First-principles data

We ran transition-state theory on rev-vdW-DF2//r2SCAN+rVV10 on tricarbonyl(trimethylenemethane)ruthenium adsorbed on a full inhibitor layer of 1-octanethiol (bound by OctSH → C8H17S* + ½ H2; 5.7 per nm²) on bare Ru(0001) (1.57 nm² cell, gas at 10 Pa) (remark: not checked against measurements; with estimated vibrations) and found that its log10 of the equilibrium fractional coverage by the intact molecule, ignoring reactions (250 °C) is -12.0.